First-principles data

According to r²SCAN with HSE06 band edges, interstitial Zn in zinc orthosilicate phase II (remark: further charges may be stable) has a number of unpaired spins in charge state +2 of 0.00, a number of unpaired spins in charge state +1 of 1 and a number of unpaired spins in charge state 0 of 0.00. According to PBE0, the complex formed by F replacing O and Mg replacing Al in theta-aluminium oxide has a (+/0) thermodynamic transition level above the valence band edge of 0.53 eV and a (0/2-) thermodynamic transition level above the valence band edge of 6.82 eV. At the hybrid DFT (HSE06) level, a chemically disordered alloy of GaInSb (Ga fraction 0.244) in F-43m shows a computed energy band gap of 0.41 eV. According to r²SCAN with HSE06 band edges, antisite Mo on the Mg sublattice in wolframite-type magnesium molybdate in P2/c has a number of unpaired spins in charge state +4 of 0.00, a number of unpaired spins in charge state +3 of 1, a number of unpaired spins in charge state +2 of 2 and a number of unpaired spins in charge state +1 of 3.